reaction of adsorbed TaH with adsorbed H to give adsorbed Ta and adsorbed H2 on the Si-terminated (10-12) surface of TaSi2
functional: harmonic transition-state theory on rev-vdW-DF2
remark: this method missed its lab check on barriers
base-10 logarithm of the per-site reverse rate constant in s⁻¹ at 300 °C and unit coverages: 7.2

reaction HCl* + O* → OH* + Cl* on Al-terminated γ-TiAl(110)
functional: harmonic transition-state theory on rev-vdW-DF2
remark: this method missed its lab check on barriers; a lower minimum than the products' lies just after the saddle
base-10 logarithm of the per-site reverse rate constant in s⁻¹ at 300 °C and unit coverages: 10.5

reaction Rh(Me-amd)(CO)2* → Rh(CO)2* + Me-amd* on Si-terminated MnP-type RhSi(011) (axes b < a < c), Me-amd: N,N'-dimethylacetamidinate
functional: harmonic transition-state theory on rev-vdW-DF2
remark: this method missed its lab check on barriers; a lower minimum than the products' lies just after the saddle; no saddle, as the path falls straight to the products
base-10 logarithm of the per-site reverse rate constant in s⁻¹ at 300 °C and unit coverages: 6.1

reaction cyclo[CH(SiH3)CHCHCHCH]* → cyclo[CH(SiH2)CHCHCHCH]* + H* on Si/Ti-terminated C54-TiSi2(131) (axes a < b < c)
functional: harmonic transition-state theory on rev-vdW-DF2
remark: this method missed its lab check on barriers; an adsorbate has partly split
base-10 logarithm of the per-site reverse rate constant in s⁻¹ at 300 °C and unit coverages: 11.9

surface reaction Al(C2H5)2(ads) + TiF4(ads) → Al(C2H5)2F(ads) + TiF3(ads) on Al-terminated Al3Ti(110)
functional: harmonic transition-state theory on r2SCAN+rVV10//rev-vdW-DF2
remark: the same calculation in rev-vdW-DF2 missed its lab check on barriers; may include the slab's own magnetism; further bonds break past the saddle
base-10 logarithm of the per-site reverse rate constant in s⁻¹ at 300 °C and unit coverages: 10.8

SiHI2* dissociation to SiI2* + H* at the (111) surface of copper
functional: harmonic transition-state theory on rev-vdW-DF2
remark: this method missed its lab check on barriers; only an estimate, as no saddle converged; a reactant or product has no intact minimum
base-10 logarithm of the per-site reverse rate constant in s⁻¹ at 300 °C and unit coverages: 13.1

SiF3CH3* dissociation to SiF2CH3* + F* at the (0001) surface of ruthenium
functional: harmonic transition-state theory on RPBE//rev-vdW-DF2
remark: DFT didn't follow the whole path
base-10 logarithm of the per-site reverse rate constant in s⁻¹ at 300 °C and unit coverages: 9.6
log10 of the reactive uptake coefficient per gas-surface collision at T = 300 °C: -14.4

reaction Mo(CH3C(CH2)(CH3)N)((CH3)3CN)Cl2* → Mo((CH3)3CN)Cl2* + CH3C(CH2)(CH3)N* on Mo(110)
functional: harmonic transition-state theory on rev-vdW-DF2
remark: this method missed its lab check on barriers; a bond is so stretched that an adsorbate may be little more than its pieces; the barrier may be far too high, as the path may not begin at the reactant's lowest pose; further bonds break past the saddle
base-10 logarithm of the per-site reverse rate constant in s⁻¹ at 300 °C and unit coverages: 6.3

the reaction CHC* → CH* + C* on Si-terminated tetragonal WSi2(112)
functional: harmonic transition-state theory on r2SCAN+rVV10//rev-vdW-DF2
remark: the same calculation in rev-vdW-DF2 missed its lab check on barriers; the surface itself rearranges; a much lower path may exist
base-10 logarithm of the per-site reverse rate constant in s⁻¹ at 300 °C and unit coverages: -1.6

AlH(CH3)F* → AlHF* + CH3* on Al/Rh-terminated RhAl(110)
functional: harmonic transition-state theory on rev-vdW-DF2
remark: this method missed its lab check on barriers; a bond is so stretched that an adsorbate may be little more than its pieces
base-10 logarithm of the per-site reverse rate constant in s⁻¹ at 300 °C and unit coverages: 8.8

the reaction CHCC* → CHC* + C* on Al/Sc-terminated Al3Sc(111)
functional: harmonic transition-state theory on r2SCAN+rVV10//rev-vdW-DF2
remark: the same calculation in rev-vdW-DF2 missed its lab check on barriers; an adsorbed atom has sunk below the surface; a much lower path may exist
base-10 logarithm of the per-site reverse rate constant in s⁻¹ at 300 °C and unit coverages: 2.5

elementary step *Si3H8 + *Cl → *SiH3SiH2SiH2 + *HCl on the Si-terminated (011) surface of IrSi (b < a < c setting)
functional: harmonic transition-state theory on r2SCAN+rVV10//rev-vdW-DF2
remark: the same calculation in rev-vdW-DF2 missed its lab check on barriers; an adsorbate has partly split; only an estimate, as no saddle converged; further bonds break past the saddle
base-10 logarithm of the per-site reverse rate constant in s⁻¹ at 300 °C and unit coverages: 4.3

surface reaction SiCl2I2* → SiClI2* + Cl* on the Ni-terminated δ-Ni2Si(100) surface (axes b < a < c)
functional: harmonic transition-state theory on r2SCAN+rVV10//rev-vdW-DF2
remark: the same calculation in rev-vdW-DF2 missed its lab check on barriers; a bond is so stretched that an adsorbate may be little more than its pieces; the saddle is mainly another motion than the bond's breaking
base-10 logarithm of the per-site reverse rate constant in s⁻¹ at 300 °C and unit coverages: -5.0

surface reaction Ir(CH2CHCH2)(CO)3* + O* ⟶ Ir(CO)3* + CH2CH(CH2)O* on the Ir(111) slab
functional: harmonic transition-state theory on RPBE//rev-vdW-DF2
remark: the saddle is only one stage's, and another may be higher; the barrier may be far too high, as the path may not begin at the reactant's lowest pose; DFT didn't follow the whole path
base-10 logarithm of the per-site reverse rate constant in s⁻¹ at 300 °C and unit coverages: -14.2

the reaction SiH4* → SiH3* + H* on Si-terminated PtSi(011) (axes b < a < c)
functional: harmonic transition-state theory on RPBE//rev-vdW-DF2
base-10 logarithm of the per-site reverse rate constant in s⁻¹ at 300 °C and unit coverages: -2.9
log10 of the reactive uptake coefficient per gas-surface collision at T = 300 °C: -7.8

reaction Cu(P(CH3)3)(acac)* → Cu(acac)* + P(CH3)3* on Al-terminated θ-CuAl2(001), acac: acetylacetonate
functional: harmonic transition-state theory on optB88-vdW//rev-vdW-DF2
remark: the same calculation in rev-vdW-DF2 missed its lab check on barriers; the surface itself rearranges; the barrier may be far too high, as the path may not begin at the reactant's lowest pose
base-10 logarithm of the per-site reverse rate constant in s⁻¹ at 300 °C and unit coverages: 7.6